Computed values

Q: What does r2SCAN+rVV10 give for Cs6MgS4 (P63mc)?
A: The G-modulus is 10 GPa and the Young's modulus is 25 GPa.

Q: What does DFT (r2SCAN) give for GeO2(111) surface (Pa-3, cubic)?
A: The VBM depth below vacuum is 8.0 eV.

Q: What does DFT (r2SCAN) give for Mg2CdN2 (I4/mmm)?
A: The magnetization M is 0.0 μ_B/atom.

Q: What does DFT (r2SCAN) give for Sc2ZrN2 (Immm, orthorhombic)?
A: The clean-limit London penetration depth is 57 nm, the coherence length ξ of the defect-free superconductor from r2SCAN, with any correction for spin-orbit interaction is 712 nm, the electron–phonon coupling constant times mean square phonon energy (r2SCAN, including any spin–orbit correction) is 643 meV² and the ω_log (r2SCAN, with any SOC correction) is 32.1 meV.

Q: What does DFT (r2SCAN) give for Dy2MgTiO6(010) surface (P21/c, monoclinic)?
A: The E_surf is 1.4 J/m².

Task: estimate the r2SCAN+rVV10 result for Cd2P2O7 (P-1, triclinic) (remark: with a line 67% as strong at 386 cm⁻¹).
Answer: position of the strongest Raman peak between 120 and 400 cm⁻¹ 153 1/cm

Q: What does DFT (r2SCAN) give for Ba3BiO (Pm-3m)?
A: The 300 K resistivity of 8-nm-wide square nanowires calculated with the r²SCAN functional is 64.0 μΩ-cm.

Q: What does DFT (r2SCAN) give for Zr3TlN (Pm-3m)?
A: The formation enthalpy is -0.8 eV atom⁻¹.